Computed values

Within mBEEF, HfPt4Se10 (space group P-3m1) is found to have a near-Fermi-level density of states (DOS, window half-width ≈ 0.4 eV) of 0.127 states/eV per atom. B substituting for Si in SnHfSi2O7 (space group C2) (16.7% B) was studied in TASK, where its cell spin magnetic moment equals 1 μ_B and its maximum local spin moment equals 0.446 μ_B. An atomically thin sheet of AlCl3 (space group R-3) (1-layer slab) was studied in HSE06+D3, where its E_vac − E_VBM equals 8.90 eV. Within DFT-LDA, LaAlS3 (space group R-3c) is found to have a hole effective mass mh* harmonically averaged over directions of 0.449 m₀.